| formula | space group | case | method | remark | result |
|---|---|---|---|---|---|
| monoclinic zirconium(IV) oxide | P2$_{1}$/c | ($\mathrm{O_{i}}$ + $\mathrm{Hf_{Zr}}$) complex, charge -1, spin 1/2, about C1 symmetry, nucleus: O with 1 O at 2.04 Å, 1 Hf at 2.08 Å and 2 Zr at 2.15 to 2.21 Å, 2.04 Å from the atom with the most spin | HSE06 hybrid DFT | this charge is never the stable one | isotropic ¹⁷O hyperfine coupling a -54.7 MHz; axial ¹⁷O hyperfine coupling b (A∥ = a + 2b) -64.1 MHz; quadrupole coupling eQVzz/h of ¹⁷O -4.03 MHz; field-gradient asymmetry η 0.35; net spin on the atom (in its Voronoi cell) 0.380 electrons; net s spin on the atom (in its PAW sphere) 0.009 electrons |
| hafnium(IV) oxide (HfO$_{2}$) | Pca2$_{1}$ | ($\mathrm{Vac_{O}}$ + $\mathrm{Mg_{Hf}}$) complex, charge -1, spin 1/2, on the O site with 3 Hf at a mean 2.10 Å, about C1 symmetry, nucleus: O with 2 Hf at 2.00 to 2.08 Å and 1 Mg at 2.12 Å, 3.18 Å from the atom with the most spin | PBEsol on HSE06 geometries | the electron may be partly the host's own | isotropic ¹⁷O hyperfine coupling a -22.0 MHz; axial ¹⁷O hyperfine coupling b (A∥ = a + 2b) -2.71 MHz; net spin on the atom (in its Voronoi cell) 0.039 electrons |
| alpha-Al2O3 | R-3c | Cl on O's site next to Ge on Al's site, charge +1, spin 1/2, about C1 symmetry, nucleus: O with 1 Ge at 1.83 Å and 3 Al at 1.85 to 2.02 Å, 1.83 Å from the atom with the most spin | PBEsol on HSE06 geometries | this charge is never the stable one | isotropic ¹⁷O hyperfine coupling a -101 MHz; axial ¹⁷O hyperfine coupling b (A∥ = a + 2b) -18.3 MHz; net spin on the atom (in its Voronoi cell) 0.108 electrons |